Relaxed structures from a DFT study of these cases:
- the etch step (*Si)(*SiH)2SiH + Br2(g) → (*Si)(*SiH)2SiBr + HBr(g) (Br2 replacing H) on Si(110), with one H on each top Si atom
- the etch step Br2(g) → Br (on a further Si) + Br (on the site's own Si), with the surface's Si-Si parted, and Si-H formed (the first reaction of Br2 near the Si-H end group's bond of (*Si)(*SiH)2SiH) on Si(110), with one H on each top Si atom

They can include metastable forms, forms that only their symmetry keeps from distorting, and reference structures, such as a clean host or a free molecule. Many lattices were held, and may come from another functional. Learned potentials proposed many of the starting structures, and made any amorphous part.

A slab (2 Br, 24 H and 60 Si atoms), relaxed in r2SCAN+rVV10 with the first 24 atoms held:
86
Lattice="11.531 0 0 0 10.8715 0 0 0 27.5" pbc="T T F"
H 0 0.874 6
H 3.844 0.874 6
H 7.687 0.874 6
H 1.922 3.203 6
H 5.766 3.203 6
H 9.609 3.203 6
H 0 6.309 6
H 3.844 6.309 6
H 7.687 6.309 6
H 1.922 8.639 6
H 5.766 8.639 6
H 9.609 8.639 6
Si 0 0 7.214
Si 3.844 0 7.214
Si 7.687 0 7.214
Si 1.922 4.077 7.214
Si 5.766 4.077 7.214
Si 9.609 4.077 7.214
Si 0 5.436 7.214
Si 3.844 5.436 7.214
Si 7.687 5.436 7.214
Si 1.922 9.513 7.214
Si 5.766 9.513 7.214
Si 9.609 9.513 7.214
Si 0.001 1.36 9.125
Si 3.843 1.36 9.126
Si 7.687 1.36 9.127
Si 1.922 2.718 9.127
Si 5.764 2.717 9.125
Si 9.61 2.716 9.126
Si 0.001 6.795 9.126
Si 3.844 6.796 9.127
Si 7.687 6.8 9.12
Si 1.922 8.154 9.127
Si 5.764 8.155 9.126
Si 9.611 8.155 9.126
Si 0.003 0.002 11.043
Si 3.843 0.002 11.044
Si 7.688 0.002 11.046
Si 1.923 4.077 11.045
Si 5.764 4.076 11.043
Si 9.612 4.076 11.042
Si 0.002 5.436 11.043
Si 3.844 5.436 11.044
Si 7.688 5.43 11.027
Si 1.923 9.513 11.044
Si 5.765 9.516 11.044
Si 9.612 9.517 11.041
Si 7.689 6.809 12.928
Si 0.003 1.359 12.964
Si 3.845 1.359 12.965
Si 7.69 1.359 12.967
Si 1.923 2.719 12.965
Si 5.767 2.717 12.963
Si 9.612 2.718 12.962
Si 0.002 6.795 12.961
Si 3.845 6.794 12.963
Si 1.924 8.154 12.962
Si 5.762 8.158 12.962
Si 9.616 8.158 12.958
Si 7.688 5.405 14.804
Si 1.922 4.088 14.875
Si 5.758 4.085 14.875
Si 9.619 4.086 14.875
Si 0.003 5.435 14.876
Si 3.842 5.432 14.878
Si 1.924 9.521 14.872
Si 5.77 9.518 14.876
Si 9.611 9.518 14.872
Si 0.001 10.86 14.872
Si 3.847 10.86 14.873
Si 7.69 10.861 14.875
H 7.68 6.384 15.974
H 0 0.862 16.084
H 3.848 0.862 16.085
H 7.692 0.861 16.088
H 1.921 3.215 16.087
H 5.79 3.22 16.092
H 9.589 3.22 16.09
H 0 6.308 16.088
H 3.847 6.305 16.09
H 1.924 8.647 16.084
H 5.772 8.64 16.086
H 9.609 8.638 16.081
Br 7.842 6.068 18.046
Br 8 5.955 20.384

A slab (2 Br, 24 H and 60 Si atoms), relaxed in r2SCAN+rVV10 with the first 24 atoms held:
86
Lattice="11.531 0 0 0 10.8715 0 0 0 27.5" pbc="T T F"
H 0 0.874 6
H 3.844 0.874 6
H 7.687 0.874 6
H 1.922 3.203 6
H 5.766 3.203 6
H 9.609 3.203 6
H 0 6.309 6
H 3.844 6.309 6
H 7.687 6.309 6
H 1.922 8.639 6
H 5.766 8.639 6
H 9.609 8.639 6
Si 0 0 7.214
Si 3.844 0 7.214
Si 7.687 0 7.214
Si 1.922 4.077 7.214
Si 5.766 4.077 7.214
Si 9.609 4.077 7.214
Si 0 5.436 7.214
Si 3.844 5.436 7.214
Si 7.687 5.436 7.214
Si 1.922 9.513 7.214
Si 5.766 9.513 7.214
Si 9.609 9.513 7.214
Si 0 1.359 9.126
Si 3.845 1.36 9.126
Si 7.687 1.36 9.126
Si 1.922 2.715 9.124
Si 5.766 2.718 9.125
Si 9.61 2.717 9.126
Si 0.001 6.796 9.125
Si 3.844 6.796 9.126
Si 7.688 6.796 9.125
Si 1.923 8.154 9.127
Si 5.766 8.153 9.125
Si 9.61 8.153 9.126
Si 3.847 0 11.042
Si 7.687 0.002 11.043
Si 1.925 4.081 11.037
Si 5.768 4.078 11.043
Si 9.61 4.077 11.043
Si 0.001 5.436 11.043
Si 3.848 5.437 11.043
Si 7.69 5.437 11.043
Si 1.925 9.514 11.045
Si 5.767 9.512 11.043
Si 9.609 9.516 11.041
Si 0.002 10.87 11.043
Si 1.927 2.706 12.945
Si 0 1.357 12.962
Si 3.855 1.356 12.963
Si 7.69 1.36 12.963
Si 5.771 2.722 12.964
Si 9.612 2.719 12.961
Si 0.002 6.805 12.953
Si 3.849 6.791 12.965
Si 7.692 6.796 12.96
Si 1.929 8.155 12.963
Si 5.77 8.152 12.961
Si 9.61 8.16 12.96
Si 1.914 4.114 14.821
Si 5.776 4.081 14.879
Si 9.61 4.088 14.869
Si 3.855 5.425 14.882
Si 7.69 5.431 14.87
Si 11.52 5.443 14.864
Si 1.928 9.522 14.873
Si 5.772 9.518 14.869
Si 9.615 9.525 14.871
Si 0.007 10.864 14.873
Si 3.852 10.86 14.871
Si 7.691 10.863 14.872
H 1.844 3.191 16.031
H 0.009 0.869 16.083
H 3.857 0.863 16.081
H 7.687 0.863 16.086
H 5.797 3.203 16.087
H 9.621 3.221 16.086
H 0.013 6.306 16.082
H 3.831 6.301 16.091
H 7.696 6.304 16.083
H 1.926 8.649 16.085
H 5.772 8.646 16.082
H 9.615 8.649 16.082
Br 2.969 3.269 17.874
Br 4.183 3.157 19.87

A slab (2 Br, 24 H and 60 Si atoms), relaxed in r2SCAN+rVV10 with the first 24 atoms held:
86
Lattice="11.531 0 0 0 10.8715 0 0 0 27.5" pbc="T T F"
H 0 0.874 6
H 3.844 0.874 6
H 7.687 0.874 6
H 1.922 3.203 6
H 5.766 3.203 6
H 9.609 3.203 6
H 0 6.309 6
H 3.844 6.309 6
H 7.687 6.309 6
H 1.922 8.639 6
H 5.766 8.639 6
H 9.609 8.639 6
Si 0 0 7.214
Si 3.844 0 7.214
Si 7.687 0 7.214
Si 1.922 4.077 7.214
Si 5.766 4.077 7.214
Si 9.609 4.077 7.214
Si 0 5.436 7.214
Si 3.844 5.436 7.214
Si 7.687 5.436 7.214
Si 1.922 9.513 7.214
Si 5.766 9.513 7.214
Si 9.609 9.513 7.214
Si 0.002 1.359 9.126
Si 3.844 1.36 9.126
Si 7.688 1.36 9.127
Si 1.923 2.718 9.127
Si 5.765 2.717 9.126
Si 9.611 2.716 9.124
Si 0.001 6.796 9.126
Si 3.844 6.796 9.126
Si 7.688 6.799 9.121
Si 1.923 8.154 9.127
Si 5.765 8.154 9.126
Si 9.611 8.154 9.127
Si 0.005 0.001 11.044
Si 3.846 0.002 11.044
Si 7.689 0.001 11.045
Si 1.925 4.077 11.044
Si 5.766 4.077 11.044
Si 9.615 4.076 11.04
Si 0.004 5.436 11.044
Si 3.846 5.436 11.044
Si 7.691 5.43 11.03
Si 1.925 9.513 11.044
Si 5.767 9.515 11.043
Si 9.613 9.516 11.042
Si 7.693 6.808 12.934
Si 0.005 1.359 12.963
Si 3.847 1.358 12.965
Si 7.693 1.36 12.964
Si 1.925 2.719 12.964
Si 5.77 2.717 12.963
Si 9.615 2.719 12.958
Si 0.005 6.793 12.964
Si 3.847 6.794 12.963
Si 1.925 8.154 12.963
Si 5.766 8.157 12.962
Si 9.619 8.158 12.96
Si 7.688 5.404 14.812
Si 1.922 4.086 14.874
Si 5.757 4.083 14.876
Si 9.619 4.082 14.872
Si 0.002 5.432 14.878
Si 3.841 5.432 14.876
Si 1.925 9.521 14.872
Si 5.774 9.52 14.873
Si 9.614 9.519 14.873
Si 0.004 10.863 14.872
Si 3.849 10.86 14.873
Si 7.695 10.863 14.873
H 7.657 6.368 15.993
H 0.003 0.864 16.085
H 3.85 0.862 16.085
H 7.695 0.863 16.086
H 1.924 3.213 16.086
H 5.787 3.22 16.095
H 9.591 3.206 16.079
H 0 6.305 16.09
H 3.846 6.305 16.088
H 1.924 8.647 16.084
H 5.777 8.643 16.083
H 9.613 8.641 16.082
Br 8.359 5.897 17.964
Br 9.084 5.546 20.163

A slab (2 Br, 24 H and 60 Si atoms), relaxed in r2SCAN+rVV10 with the first 24 atoms held:
86
Lattice="11.531 0 0 0 10.8715 0 0 0 27.5" pbc="T T F"
H 0 0.874 6
H 3.844 0.874 6
H 7.687 0.874 6
H 1.922 3.203 6
H 5.766 3.203 6
H 9.609 3.203 6
H 0 6.309 6
H 3.844 6.309 6
H 7.687 6.309 6
H 1.922 8.639 6
H 5.766 8.639 6
H 9.609 8.639 6
Si 0 0 7.214
Si 3.844 0 7.214
Si 7.687 0 7.214
Si 1.922 4.077 7.214
Si 5.766 4.077 7.214
Si 9.609 4.077 7.214
Si 0 5.436 7.214
Si 3.844 5.436 7.214
Si 7.687 5.436 7.214
Si 1.922 9.513 7.214
Si 5.766 9.513 7.214
Si 9.609 9.513 7.214
Si 0 1.36 9.126
Si 3.843 1.36 9.126
Si 7.688 1.36 9.126
Si 1.921 2.719 9.128
Si 5.765 2.715 9.121
Si 9.61 2.718 9.127
Si 0 6.794 9.127
Si 3.842 6.796 9.126
Si 7.688 6.796 9.126
Si 1.92 8.153 9.126
Si 5.765 8.153 9.126
Si 9.61 8.153 9.127
Si 0 0.002 11.044
Si 1.921 4.078 11.046
Si 5.765 4.083 11.03
Si 9.609 4.077 11.045
Si 0 5.437 11.048
Si 3.841 5.438 11.044
Si 7.689 5.438 11.044
Si 1.919 9.512 11.044
Si 5.765 9.511 11.046
Si 9.611 9.512 11.044
Si 3.842 10.868 11.042
Si 7.689 10.869 11.042
Si 5.765 2.702 12.932
Si -0.001 1.359 12.963
Si 3.838 1.353 12.961
Si 7.692 1.353 12.962
Si 1.92 2.719 12.964
Si 9.609 2.719 12.964
Si 0 6.794 12.969
Si 3.842 6.795 12.965
Si 7.69 6.794 12.965
Si 1.921 8.155 12.964
Si 5.766 8.151 12.967
Si 9.61 8.156 12.965
Si 5.765 4.104 14.813
Si 1.919 4.081 14.879
Si 9.61 4.079 14.879
Si 3.836 5.427 14.877
Si 7.694 5.428 14.877
Si 11.529 5.425 14.879
Si 1.92 9.522 14.875
Si 5.766 9.518 14.875
Si 9.609 9.523 14.877
Si -0.001 10.864 14.873
Si 3.845 10.86 14.873
Si 7.685 10.863 14.877
H 5.755 3.134 15.991
H -0.001 0.869 16.083
H 3.85 0.862 16.085
H 7.681 0.867 16.088
H 1.92 3.206 16.089
H 9.609 3.203 16.088
H 3.868 6.296 16.089
H 7.663 6.296 16.091
H 11.528 6.299 16.091
H 1.917 8.646 16.085
H 5.764 8.644 16.086
H 9.612 8.647 16.087
Br 6.023 3.799 18.021
Br 6.312 4.39 20.27

A slab (2 Br, 24 H and 60 Si atoms), relaxed in r2SCAN+rVV10 with the first 24 atoms held:
86
Lattice="11.531 0 0 0 10.8715 0 0 0 27.5" pbc="T T F"
H 0 0.874 6
H 3.844 0.874 6
H 7.687 0.874 6
H 1.922 3.203 6
H 5.766 3.203 6
H 9.609 3.203 6
H 0 6.309 6
H 3.844 6.309 6
H 7.687 6.309 6
H 1.922 8.639 6
H 5.766 8.639 6
H 9.609 8.639 6
Si 0 0 7.214
Si 3.844 0 7.214
Si 7.687 0 7.214
Si 1.922 4.077 7.214
Si 5.766 4.077 7.214
Si 9.609 4.077 7.214
Si 0 5.436 7.214
Si 3.844 5.436 7.214
Si 7.687 5.436 7.214
Si 1.922 9.513 7.214
Si 5.766 9.513 7.214
Si 9.609 9.513 7.214
Si -0.001 1.368 9.126
Si 3.838 1.36 9.125
Si 7.692 1.36 9.125
Si 1.924 2.725 9.13
Si 5.765 2.709 9.117
Si 9.605 2.726 9.131
Si -0.001 6.784 9.129
Si 3.845 6.791 9.132
Si 7.684 6.791 9.132
Si 1.918 8.147 9.124
Si 5.765 8.149 9.121
Si 9.611 8.147 9.124
Si 11.529 0.009 11.04
Si 5.764 4.103 11.021
Si 1.909 9.509 11.037
Si 5.764 9.478 11.049
Si 9.618 9.509 11.037
Si 3.851 10.841 11.014
Si 7.677 10.841 11.014
Si 1.932 4.077 11.056
Si 9.596 4.077 11.058
Si 11.529 5.423 11.05
Si 3.841 5.459 11.077
Si 7.687 5.459 11.078
Si 5.764 2.509 12.744
Si 3.803 1.256 12.986
Si 7.725 1.256 12.985
Si 11.529 1.356 12.971
Si 1.935 2.702 12.964
Si 9.592 2.702 12.966
Si 11.529 6.788 12.957
Si 3.912 6.893 12.952
Si 7.615 6.893 12.953
Si 1.918 8.151 12.953
Si 9.609 8.151 12.953
Si 5.763 8.365 13.11
H 5.764 3.435 14.097
Si 1.927 4.076 14.869
Si 9.596 4.075 14.872
Si 11.527 5.41 14.861
Si 3.722 5.59 14.904
Si 7.802 5.59 14.905
Si 1.904 9.494 14.873
Si 9.624 9.495 14.873
Si 11.53 10.852 14.871
Si 3.812 10.841 14.969
Si 7.715 10.842 14.968
Si 5.762 4.516 15.305
Si 5.765 9.615 15.397
H 5.765 8.207 15.881
H 3.576 0.981 16.037
H 7.953 0.984 16.035
H 11.529 0.855 16.081
H 1.959 3.235 16.101
H 9.558 3.238 16.106
H 11.528 6.268 16.083
H 3.577 6.482 16.092
H 7.947 6.481 16.095
H 1.858 8.609 16.075
H 9.668 8.608 16.073
Br 5.762 3.136 17.02
Br 5.766 10.311 17.767

A slab (2 Br, 24 H and 60 Si atoms), relaxed in r2SCAN+rVV10 with the first 24 atoms held:
86
Lattice="11.531 0 0 0 10.8715 0 0 0 27.5" pbc="T T F"
H 0 0.874 6
H 3.844 0.874 6
H 7.687 0.874 6
H 1.922 3.203 6
H 5.766 3.203 6
H 9.609 3.203 6
H 0 6.309 6
H 3.844 6.309 6
H 7.687 6.309 6
H 1.922 8.639 6
H 5.766 8.639 6
H 9.609 8.639 6
Si 0 0 7.214
Si 3.844 0 7.214
Si 7.687 0 7.214
Si 1.922 4.077 7.214
Si 5.766 4.077 7.214
Si 9.609 4.077 7.214
Si 0 5.436 7.214
Si 3.844 5.436 7.214
Si 7.687 5.436 7.214
Si 1.922 9.513 7.214
Si 5.766 9.513 7.214
Si 9.609 9.513 7.214
Si -0.001 1.36 9.125
Si 3.844 1.36 9.126
Si 7.688 1.359 9.126
Si 1.921 2.716 9.126
Si 5.767 2.717 9.125
Si 9.609 2.718 9.127
Si 0 6.795 9.126
Si 3.844 6.798 9.122
Si 7.688 6.796 9.126
Si 1.921 8.154 9.126
Si 5.766 8.154 9.125
Si 9.61 8.153 9.126
Si 3.845 0.002 11.045
Si 7.689 0.001 11.044
Si 11.53 0.001 11.044
Si 1.921 4.076 11.042
Si 5.767 4.076 11.042
Si 9.609 4.077 11.045
Si 0 5.435 11.044
Si 3.844 5.431 11.032
Si 7.688 5.435 11.044
Si 1.921 9.516 11.042
Si 5.767 9.515 11.042
Si 9.609 9.512 11.045
Si 3.845 6.806 12.939
Si 0 1.359 12.964
Si 3.845 1.36 12.965
Si 7.688 1.359 12.963
Si 1.922 2.718 12.96
Si 5.767 2.719 12.962
Si 9.61 2.719 12.965
Si 0.001 6.794 12.963
Si 7.688 6.793 12.963
Si 1.919 8.157 12.958
Si 5.77 8.157 12.96
Si 9.61 8.152 12.963
Si 3.844 5.405 14.821
Si 1.914 4.082 14.875
Si 5.774 4.083 14.875
Si 9.61 4.087 14.875
Si -0.001 5.432 14.876
Si 7.69 5.431 14.877
Si 1.923 9.519 14.871
Si 5.765 9.519 14.871
Si 9.61 9.52 14.872
Si 0.001 10.86 14.871
Si 3.844 10.861 14.873
Si 7.687 10.861 14.871
H 3.839 6.363 16.006
H 0.002 0.86 16.084
H 3.843 0.859 16.087
H 7.686 0.861 16.085
H 1.935 3.209 16.085
H 5.752 3.208 16.085
H 9.611 3.215 16.088
H 0.005 6.303 16.089
H 7.684 6.304 16.089
H 1.924 8.639 16.079
H 5.764 8.638 16.079
H 9.61 8.648 16.085
Br 3.946 6.005 18.108
Br 4.051 5.834 20.44
